DFT results

* cyclo[C(CH2CH3)CH2CH2CH2CH] adsorbed on Si-terminated NiSi2(111): rev-vdW-DF2 (remark: this method missed its lab check on binding energies) G_ads (harmonic), 10 Pa, 200 °C 0.34 eV, G_ads (harmonic), 10 Pa, 300 °C 0.64 eV, G_ads (harmonic), 10 Pa, 400 °C 0.93 eV
* a-Si3N4 with 4.3 NH2/nm² and 4.3 NH/nm², (cyclopentadienyl)tris(dimethylamido)hafnium adsorbed on a full inhibitor layer of methanesulfonic acid (bound by MeSO3H + NH2* → CH3SO3* + NH3; 3.4 per nm²), less one molecule per cell,, 10 Pa gas pressure, 1.16 nm² cell: transition-state theory on optB88-vdW//r²SCAN+rVV10 (remark: not checked against measurements; one patch of a glass that a learned potential made; the slab has a lower form; with estimated vibrations) lg θeq for molecular adsorption at 250 °C, with no reactions considered -4.2
* interstitial hydrogen in amorphous indium gallium zinc oxide (In:Ga:Zn = 1:3:6), EF at CBM, ½H2 as reference state, 154-atom structure no. 5: HSE (remark: a learned potential made the glass; not checked against measurements; includes a lasting rearrangement of the glass) defect formation energy at the lowest-energy site (q = -1, OH beside two trapped electrons) 0.37 eV
* the gas-phase dissociative ionization e⁻ + C2H3F → C2H3 + F⁺ + 2 e⁻, parent molecule: fluoroethylene: B2GP-PLYP-D3(BJ)//ωB97X-D3(BJ) (remark: this method's mean absolute error is over its lab check's limit) thermochemical onset at 0 K 22.62 eV